MACE-MPA-0 (machine-learned potential) gives Au$_{2}$PdZn in P4/mmm, no. 123 a Hill shear modulus of 24.03 GPa, an E$_{VRH}$ of 67.84 GPa, a C11 of 136.6 GPa, a C12 of 115.8 GPa, a C13 of 129.9 GPa and a C33 of 146.7 GPa.

HSE03 gives MgInAlSeS$_{3}$ in P1, no. 1 a calculated band-gap energy of 3.06 eV.

r2SCAN gives ScPt2Al3 in P6/mmm a calculated density of 8.614 g/cm3, an average nearest-neighbour interatomic distance of 2.654 Å, a unit-cell parameter a of 5.246 Å, a c lattice constant of 4.173 Å and a mean distance between the scandium site and the 18 closest atoms of 3.244 Å.

r2SCAN predicts that ZnPInS$_{4}$ in Imma, no. 74 has a m$_{e}$* of 0.26 m0.

PBEsol predicts that ScZrSnN in P$\bar{3}$m1, no. 164 (constrained to the ScTiSnN lattice) has a DOS within ~0.2 eV of E$_{F}$ of 0.300 states/eV per atom.

LDA predicts that HfMo$_{2}$N in Cmmm, no. 65 has a ΔE$_{f}$ of -0.77 eV per atom.

HSE06 predicts that ordered InGaGeTe$_{1.5}$Se$_{1.5}$ in Amm2, no. 38 has a ΔE$_{f}$ of -0.24 eV per atom.

PBEsol gives KMg4SbBi2 in P4/mmm (+0.8% uniaxial strain along [001]) an elastic strain energy of 0.209 meV/atom and a uniaxial tensile stress (negative in compression) of 0.270 GPa.

r2SCAN gives YIn2Ga2N5 in Imm2 a ΔE$_{f}$ of -0.53 eV per atom.

r2SCAN predicts that NbSiC$_{2}$ in R3m, no. 160 has a calculated density of 4.897 g/cm3, an average nearest-neighbour interatomic distance of 1.960 Å, a unit-cell parameter a of 3.201 Å, a c lattice constant of 16.62 Å and a mean distance between the niobium site and the 4 closest atoms of 2.082 Å.

HSE06 predicts that fluorite-type PtAl$_{2}$ in Fm$\bar{3}$m, no. 225 ([111] axis strained uniaxially by -2.4%) has a lowest zone-center optical phonon frequency (negative if imaginary) of 235.5 cm^-1.

PBEsol gives CuGaSiSe$_{4}$ in I$\bar{4}$, no. 82 a C13 of 37.49 GPa, a C33 of 67.07 GPa, a C44 of 38.67 GPa, a ν (Hill average) of 0.254, a polycrystalline longitudinal sound velocity of 3.962 km/s and a transverse sound velocity v$_{t}$ of the polycrystalline aggregate of 2.275 km/s.